{"compound": "monoclinic HfO2", "space_group": "P21/c", "system": "interstitial F next to interstitial H, charge -1, spin 1/2, about C1 symmetry, nucleus: Hf with 7 O at 2.04 to 2.25 Å, 5.67 Å from the atom with the most spin", "method": "hybrid DFT (HSE06)", "remark": "hardly checked against measurements for such a metal; this charge is never the stable one; the orbital term is left out, and may be large; the isotropic part lacks core polarization", "principal ¹⁷⁷Hf hyperfine value (smallest in size) [MHz]": 14.6, "principal ¹⁷⁷Hf hyperfine value (middle in size) [MHz]": 15.5, "principal ¹⁷⁷Hf hyperfine value (largest in size) [MHz]": 15.8}
{"compound": "HfZrO4", "space_group": "Pc, monoclinic", "system": "Mg on the Hf site, polar orthorhombic phase, Hf and Zr in alternate (001) planes, charge -1, spin 1/2, about C1 symmetry, nucleus: Hf with 7 O at 2.03 to 2.26 Å, 2.26 Å from the atom with the most spin", "method": "hybrid DFT (HSE06)", "remark": "the isotropic part lacks core polarization", "principal ¹⁷⁷Hf hyperfine value (smallest in size) [MHz]": -14.2, "principal ¹⁷⁷Hf hyperfine value (middle in size) [MHz]": -15.2, "principal ¹⁷⁷Hf hyperfine value (largest in size) [MHz]": -16.8}
{"compound": "hafnon (HfSiO4)", "system": "N on the O site, charge +2, spin 1/2, about C1 symmetry, nucleus: Hf with 8 O at 2.03 to 2.49 Å, 3.4 Å from the atom with the most spin", "method": "hybrid DFT (HSE06)", "remark": "a lower, rearranged state exists; the isotropic part lacks core polarization", "principal ¹⁷⁷Hf hyperfine value (smallest in size) [MHz]": 4.26, "principal ¹⁷⁷Hf hyperfine value (middle in size) [MHz]": 4.33, "principal ¹⁷⁷Hf hyperfine value (largest in size) [MHz]": 7.35}